{"compound": "bare Mo(110)", "system": "tricarbonyl(cycloheptatriene)molybdenum adsorbed on a full inhibitor layer of 3-hexyne (bound by hexyne → C6H9* + ½ H2; 3.3 per nm²), less one molecule per cell,, 1.54 nm² cell", "method": "r²SCAN+rVV10", "shortest distance from the molecule's O to the surface's Mo [Å]": 2.28, "height of the precursor's Mo above the undisturbed layer's top heavy atom [Å]": 1.7, "net Bader charge of the adsorbed molecule [e]": -0.18}